Computed values

Task: estimate the r2SCAN meta-GGA result for tetragonal CaC₄O₄ (No. 141) (uniaxial strain ε = -0.8% along [100]).
Answer: average electron effective mass 2.05 m₀

Task: estimate the DFT (PBEsol) result for monoclinic AgCuZn₄ (No. 12).
Answer: atomic volume 13.8 A^3/atom